DFT results

## largely disordered AlZr electrode on HfO2, interfacial oxygen 7 nm⁻²
r2SCAN with HSE06 band edges results
remark: a learned potential made the glass; doubtful
hole barrier: 4.485 eV

## Y3Ge5/4H-SiC(000-1) Schottky contact
r2SCAN with HSE06 band edges results
remark: this method failed its lab check
electron barrier: 2.18 eV
hole barrier: 0.95 eV

## R-3m Ca2PI(10-11) on F-43m SiGe(110)
r2SCAN+rVV10 with HSE06 band edges results
valence offset (film less substrate): -1.31 eV
conduction offset (film less substrate): 0.01 eV

## InxGa1−xP (x = 0.25)–ZnxMg1−xSe (x = 0.8125) heterointerface, coherently strained to (110)-oriented Ge
HSE06 + spin-orbit coupling results
remark: this method failed a lab check: barrier for electrons
electron barrier from the first layer into the second: -0.058 eV

## Ag(001)/B-ended aluminium diboride-structured AlB2(0001)
r2SCAN+rVV10 results
work of separation: 2.17 J/m²
work of adhesion (at most twice the metal's surface energy): 2.17 J/m²
contact angle: 47 degrees
spacing: 2.13 Å

## Mo(110) on W2C(111) (ζ-Fe2N structure)
r2SCAN+rVV10 results
work of separation: 4.64 J/m²
work of adhesion (at most twice the metal's surface energy): 4.64 J/m²
contact angle: 68 degrees
spacing: 1.64 Å

## Ta5Si3 on AlSb(110)
r2SCAN with HSE06 band edges results
remark: this method failed its lab check
electron barrier: 0.96 eV
hole barrier: 0.61 eV

## I4/mmm In(001) on P42/mnm MgF2(100)
r2SCAN+rVV10 results
remark: this method failed a lab check: work of separation
work of separation: 0.23 J/m²

## rhombohedral SnSb2Te4(0001)/trigonal Te(10-10) interface
r2SCAN+rVV10 results
work of separation: 0.24 J/m²
shortest distance across: 3.50 Å
interface dipole: -0.03 eV

## Au(001) on LaAlO3(10−14) (rhombohedral perovskite structure)
r2SCAN+rVV10 with HSE06 band edges results
electron barrier: 1.91 eV

## interface between HfxSi1−xO2 (x = 0.9) and Si3Ge
r2SCAN with hybrid band edges results
remark: a learned potential made the glass; this method failed its lab check
electron barrier: 2.022 eV
hole barrier: 3.543 eV

## CsCl-type TmTl(111)/cubic Li2S(111) interface
r2SCAN+rVV10 results
shortest distance across: 2.77 Å
interface dipole: 1.87 eV

## Fm-3m TiC(100) on P-3m1 HfS2(0001)
r2SCAN+rVV10 with HSE06 band edges results
remark: this method failed a lab check: a barrier's change between two metals on one substrate
electron barrier: 0.25 eV
hole barrier: 1.60 eV

## hexagonal MgTe(10-10)/antiperovskite Na3OCl(100) interface
r2SCAN+rVV10 results
work of separation: 0.89 J/m²
shortest distance across: 1.93 Å
interface dipole: 2.14 eV

## orthorhombic TiSi(110)/cubic GeTe(110)
r2SCAN+rVV10 with HSE06 band edges results
remark: this method failed a lab check: a barrier's change between two metals on one substrate
electron barrier: 0.26 eV
hole barrier: 0.02 eV

## AlB2-type YSi2(10-10)/monoclinic As2Se3(010) interface
r2SCAN+rVV10 results
shortest distance across: 2.62 Å
interface dipole: 0.03 eV

## In impurity on the Ga site at the Pt(311)/GaN(10-10) interface, 2.02×10¹⁴ atoms/cm²
HSE06 hybrid DFT results
remark: an idealized interface; the same calculation in r2SCAN failed its lab check on Si and Ge
energy relative to the main interface site (in place of Ga, in the interior of GaN): 0.79 eV
energy relative to the main interface site (in place of Ga, in the third atomic layer of GaN): 0.66 eV
energy relative to the main interface site (in place of Ga, in the first atomic layer of GaN): -0.02 eV

## CrB/Ga2AsSb(001) Schottky contact
r2SCAN meta-GGA results
interface energy: 1.84 J/m²

## Cd-for-Al or Cd-for-Ga substitution at the heterointerface of Al0.25Ga0.75N on (0001)-oriented GaN, 2.85×10¹⁴ atoms/cm²
HSE06 hybrid DFT results
energy relative to the main interface site (in place of Ga, in the interior of GaN): 0.02 eV
energy relative to the main interface site (in place of Ga, in the first atomic layer of GaN): 0.00 eV
energy relative to the main interface site (in place of Ga, in the second atomic layer of Al0.25Ga0.75N): 0.00 eV
energy relative to the main interface site (in place of Ga, in the interior of Al0.25Ga0.75N): 0.00 eV

## rhombohedral CaCN2(11-20)/trigonal ZrS2(0001) interface
r2SCAN+rVV10 results
work of separation: 0.35 J/m²
shortest distance across: 2.94 Å
interface dipole: -0.70 eV

## Pd(111) on Ta3N5(110) (pseudobrookite structure)
r2SCAN+rVV10 results
spacing: 1.80 Å

## In0.3125Ga0.6875As/In0.25Al0.75As on In0.9375Ga0.0625P(001)
HSE06 + spin-orbit coupling results
electron barrier from the first layer into the second: 0.756 eV
hole barrier from the first layer into the second: 0.392 eV
computed first layer's gap: 0.651 eV
computed second layer's gap: 1.798 eV

## Cu(111)/B-ended CuAl2-structured W2B(001)
r2SCAN+rVV10 results
work of separation: 3.51 J/m²
work of adhesion (at most twice the metal's surface energy): 3.51 J/m²
contact angle: 27 degrees
spacing: 1.57 Å

## InxGa1−xP (x = 0.4375)–Al0.3125Ga0.6875As0.9375P0.0625 heterointerface, coherently strained to (001)-oriented GaAs
HSE06 + spin-orbit coupling results
electron barrier from the first layer into the second: 0.095 eV
hole barrier from the first layer into the second: -0.278 eV
computed first layer's gap: 1.955 eV
computed second layer's gap: 1.772 eV